Computed values

According to HISS+SOC, the (100) facet of ordered Cs0.5Li0.5CuBr2 [I222, orthorhombic] (t_film = 9.8 Å) has a computed minimum direct band gap of 4.660 eV.
At the r2SCAN level, a neutral Zr-on-Ti antisite defect (Zr(Ti)) (site 1 of 3) in Zr2Ti3NbN6 [Pm, monoclinic] (supercell size: 24 atoms, reference: pure elements) shows a ΔEf of 0.1 eV.